Crystal; Space group; Case; Theory; Remark; Result; measured
Co3SeSn2Te; R3m; -; r²SCAN+rVV10; -; "near-Fermi-level density of states (DOS, window half-width ≈ 0.2 eV) 0.452 states/eV per atom; spin polarisation of the electronic states near the Fermi level -25.37 %; maximum spin magnetic moment on a single atom 1.287 μ_B"; -
tetragonal RuCu2Al6; I4/mmm; at 3 GPa; DFT-r2SCAN; -; near-Fermi-level density of states (DOS, window half-width ≈ 0.2 eV) 0.392 states/eV per atom; -
cubic tungsten carbide; Fm-3m; -; DFT-r2SCAN; -; "near-Fermi-level density of states (DOS, window half-width ≈ 0.2 eV) 0.515 states/eV per atom; Voigt–Reuss–Hill shear modulus 177.1 GPa; polycrystalline Young's modulus (Hill) 460.3 GPa; C11 761.9 GPa; C12 193.3 GPa; C44 127.7 GPa"; "WC (P-6m2): Young's modulus 710 GPa; WC (hexagonal, P-6m2): shear modulus 282 GPa"
trigonal NbSiC2; P3m1; -; DFT-PBE; -; "near-Fermi-level density of states (DOS, window half-width ≈ 0.2 eV) 0.602 states/eV per atom; average electron speed at the Fermi level 2.944 10⁵ m/s"; -
trigonal Ge2Al2Te5; P-3m1; +2.4% biaxial strain in the (0001) plane; PW91; doubtful; near-Fermi-level density of states (DOS, window half-width ≈ 0.2 eV) 0.113 states/eV per atom; -
Cu2NBr; C2; on the lattice of Cu2NCl; DFT-PBEsol; -; "near-Fermi-level density of states (DOS, window half-width ≈ 0.2 eV) 0.448 states/eV per atom; average electron speed at the Fermi level 4.404 10⁵ m/s"; -
cubic CoNi3Al4; Im-3m; +0.5% biaxial strain in the (001) plane; DFT-PBEsol; -; "near-Fermi-level density of states (DOS, window half-width ≈ 0.2 eV) 0.563 states/eV per atom; spin polarisation of the electronic states near the Fermi level -18.47 %; maximum spin magnetic moment on a single atom 0.584 μ_B; energy difference ΔE with respect to the unstrained lattice 0.251 meV atom⁻¹; average of the two in-plane principal stresses (tension taken as positive) 0.784 GPa"; -
orthorhombic MnCo7; Cmm2; +2% uniaxial strain along [100]; DFT-r2SCAN; -; "near-Fermi-level density of states (DOS, window half-width ≈ 0.2 eV) 0.984 states/eV per atom; spin polarisation of the electronic states near the Fermi level -72.18 %; maximum spin magnetic moment on a single atom 3.380 μ_B"; -
hexagonal cesium titanium trichloride; P6_3/mmc; -1.5% biaxial strain in the (0001) plane, other dimensions held; vdW-DF-cx; -; "near-Fermi-level density of states (DOS, window half-width ≈ 0.2 eV) 0.537 states/eV per atom; spin polarisation of the electronic states near the Fermi level 87.95 %"; -
ZrVSi2; P21/m; -; DFT (LDA); -; near-Fermi-level density of states (DOS, window half-width ≈ 0.2 eV) 0.637 states/eV per atom; -
Fe2Ni; P-3m1; -0.75% biaxial strain in the (10-10) plane; revPBE; -; "near-Fermi-level density of states (DOS, window half-width ≈ 0.2 eV) 1.214 states/eV per atom; average electron speed at the Fermi level 2.707 10⁵ m/s; spin polarisation of the electronic states near the Fermi level -48.91 %; maximum spin magnetic moment on a single atom 2.459 μ_B"; -
orthorhombic Ni3Cu3Sn2; Pmm2; +2% biaxial strain in the (100) plane; DFT-r2SCAN; -; "near-Fermi-level density of states (DOS, window half-width ≈ 0.2 eV) 0.504 states/eV per atom; energy difference ΔE with respect to the unstrained lattice 6.759 meV atom⁻¹; average of the two in-plane principal stresses (tension taken as positive) 4.135 GPa"; -
CdHgSTe; P4/mmm; on the lattice of PbHgSTe; RPBE; doubtful; "near-Fermi-level density of states (DOS, window half-width ≈ 0.2 eV) 0.275 states/eV per atom; average electron speed at the Fermi level 7.100 10⁵ m/s"; -
tetragonal Th2In; I4/mcm; -; DFT-r2SCAN; -; near-Fermi-level density of states (DOS, window half-width ≈ 0.2 eV) 0.966 states/eV per atom; -
cubic VGe3; Pm-3n; -; r²SCAN+rVV10; -; "near-Fermi-level density of states (DOS, window half-width ≈ 0.2 eV) 0.508 states/eV per atom; spin polarisation of the electronic states near the Fermi level -8.25 %; maximum spin magnetic moment on a single atom 1.851 μ_B"; -
orthorhombic W2Ag; Fmmm; -; LAK; -; "near-Fermi-level density of states (DOS, window half-width ≈ 0.2 eV) 0.629 states/eV per atom; average electron speed at the Fermi level 5.549 10⁵ m/s"; -
beta-brass (ZnCu); Pm-3m; -; DFT (LDA); -; "near-Fermi-level density of states (DOS, window half-width ≈ 0.2 eV) 0.237 states/eV per atom; average electron speed at the Fermi level 13.12 10⁵ m/s"; -
orthorhombic Ni3Ag3GaBi; Pmm2; -; TPSS; -; near-Fermi-level density of states (DOS, window half-width ≈ 0.2 eV) 0.538 states/eV per atom; -
orthorhombic Pd2Au; Cmcm; at 4 GPa; DFT-PBEsol; -; near-Fermi-level density of states (DOS, window half-width ≈ 0.2 eV) 1.228 states/eV per atom; -
Ca2CuO2Br2; -; free-standing 2D crystal, +0.8% biaxial strain in its plane; DFT (LDA); -; "near-Fermi-level density of states (DOS, window half-width ≈ 0.2 eV) 0.134 states/eV per atom; energy difference ΔE with respect to the unstrained lattice 1.714 meV atom⁻¹; mean normal membrane stress (tension positive) 1.552 N/m"; -
orthorhombic Cd3PAs; Cmme; -; DFT (LDA); -; near-Fermi-level density of states (DOS, window half-width ≈ 0.2 eV) 0.219 states/eV per atom; -
monoclinic VPd3Ni2SiGe2; Pm; +2.4% biaxial strain in the (001) plane; DFT-PBEsol; -; "near-Fermi-level density of states (DOS, window half-width ≈ 0.2 eV) 0.658 states/eV per atom; spin polarisation of the electronic states near the Fermi level -13.10 %; maximum spin magnetic moment on a single atom 0.962 μ_B; energy difference ΔE with respect to the unstrained lattice 5.450 meV atom⁻¹; average of the two in-plane principal stresses (tension taken as positive) 2.284 GPa"; -
HfWO5; Amm2; -; PW91; -; near-Fermi-level density of states (DOS, window half-width ≈ 0.2 eV) 0.094 states/eV per atom; -
monoclinic TiPdS4; P2/m; on the lattice of HfPdS4; rVV10; doubtful; near-Fermi-level density of states (DOS, window half-width ≈ 0.2 eV) 0.208 states/eV per atom; -